First-principles data

| compound | symmetry | case | method | remark | result |
|---|---|---|---|---|---|
| 4H-silicon carbide | No. 186 | defect pair of a C self-interstitial and a vanadium-on-Si substitution, 4H polytype, charge 0, spin 1/2, on the quasi-cubic site of Si, about Cs symmetry, nucleus: Si with 4 C at 1.86 to 1.90 Å, 3.11 Å from the atom with the most spin, mean of 2 alike | HSE06 hybrid DFT | - | Voronoi spin population of the atom 0.007 electrons; net s-electron spin within the atom's projector augmented-wave sphere 0.003 electrons; Np↑ − Np↓ in the atom's PAW sphere 0.004 electrons; atomic d spin population ρd (PAW sphere) -0.001 electrons |
| hafnia | No. 29 | W-on-Hf substitution, charge +1, spin 1/2, about C1 symmetry, nucleus: Hf with 7 O at 2.03 to 2.30 Å, 3.93 Å from the atom with the most spin | r²SCAN on HSE06 geometries | the electron may be partly the host's own | Voronoi spin population of the atom 0.006 electrons |
| HfZrO4 | Pc | C on O's site next to W on Hf's site, polar orthorhombic phase, Hf and Zr in alternate (001) planes, charge -1, spin 1/2, on the O site with 1 Hf and 2 Zr at a mean 2.11 Å, about C1 symmetry, nucleus: W with 1 C at 1.79 Å and 5 O at 2.02 to 2.35 Å, part of the defect and with the most spin | DD-PBE0 on HSE06 geometries | - | Voronoi spin population of the atom 0.811 electrons |